* cubic TiNbFe₄ (F4̄3m): PBE density 7.798 g/cm³, mean distance to the nearest neighbour 2.528 Å, lattice constant a 6.769 Å, mean distance from the Ti site to its 16 nearest neighbours 2.837 Å
* Au2Ga3AlP6 (Cm): PBE density 5.386 g/cm³, mean distance to the nearest neighbour 2.372 Å, lattice constant a 19.82 Å, lattice constant b 3.841 Å, lattice constant c 6.869 Å, β of the conventional cell 105.8 °
* WSSe (P3m1): PBE+D3(BJ) density 8.778 g/cm³, mean distance to the nearest neighbour 2.462 Å, lattice constant a 3.215 Å, lattice constant c 24.92 Å, mean distance from the W site to its 6 nearest neighbours 2.472 Å
* RbGaTe2 (P63/mmc): PBEsol density 5.396 g/cm³, mean distance to the nearest neighbour 3.039 Å, lattice constant a 4.142 Å, lattice constant c 17.00 Å, mean distance from the Ga site to its 6 nearest neighbours 2.849 Å